Boltzmann equation in PET-MAD, on a structure that the potential relaxed and DFT didn't predicts that K3LiMg2Ge2O8 [Pca21] (temperature: 300) has a directionally averaged lattice contribution to the thermal conductivity at 300 K (MLFF + BTE) of 1.39 W m-1 K-1, a κ_L along the highest-κ_L direction (BTE, MLIP, 300 K) of 1.75 W m-1 K-1, a phonon thermal conductivity κ_ph in the direction where it is lowest, from the Boltzmann equation with an ML potential at 300 K of 1.19 W m-1 K-1, a max/min LTC anisotropy at 300 K (MLIP-BTE) of 1.47, an average lattice thermal conductivity without isotope scattering at 300 K from the Boltzmann transport equation with a machine-learned interatomic potential of 1.40 W m-1 K-1 and an average phonon linewidth-to-frequency ratio at 300 K from the Boltzmann transport equation with a machine-learned interatomic potential of 4.30 %.
Boltzmann equation in PET-MAD, on a structure that the potential relaxed and DFT didn't gives Rb3CuSiTe4 [Cm] (temperature: 300) a directionally averaged lattice contribution to the thermal conductivity at 300 K (MLFF + BTE) of 0.34 W m-1 K-1, a κ_L along the highest-κ_L direction (BTE, MLIP, 300 K) of 0.43 W m-1 K-1, a phonon thermal conductivity κ_ph in the direction where it is lowest, from the Boltzmann equation with an ML potential at 300 K of 0.27 W m-1 K-1, a max/min LTC anisotropy at 300 K (MLIP-BTE) of 1.64, an average lattice thermal conductivity without isotope scattering at 300 K from the Boltzmann transport equation with a machine-learned interatomic potential of 0.35 W m-1 K-1 and an average phonon linewidth-to-frequency ratio at 300 K from the Boltzmann transport equation with a machine-learned interatomic potential of 5.73 %.